Simulation summary

r²SCAN gives B diffusion along the coincidence interface of Ru(0001) with Si-terminated 3C-SiC(111) (lattices matched 4:3 by surface cells, in-plane rotation 30°, SiC lattice strained to fit by 1.4% and 1.4%) (remark: this method missed its lab check; an idealized interface) an excess energy of B on a substitutional site over the most favorable B configuration there of 1.46 eV and a ΔE(B_i) relative to the most stable B state there of 0.00 eV.